First-principles data

| crystal | space group | theory | remark | result |
|---|---|---|---|---|
| NaVMoO6 | P-1 | r²SCAN | without LO-TO splitting | highest zone-center phonon 1003 cm⁻¹ |
| NaAg₂ | #227 | isotropic Eliashberg theory in PBEsol | - | superconducting temperature by isotropic Eliashberg theory 0.0 K |